Calculated properties

CuAlBi (space group P63mc, #186) was studied in PBEsol (remark: without LO-TO splitting), where its highest Γ-point phonon frequency equals 249 cm^-1.
RuIrPbO6 (space group P312) (at 8 GPa) was studied in r²SCAN (remark: without LO-TO splitting), where its highest Γ-point phonon frequency equals 641 cm^-1.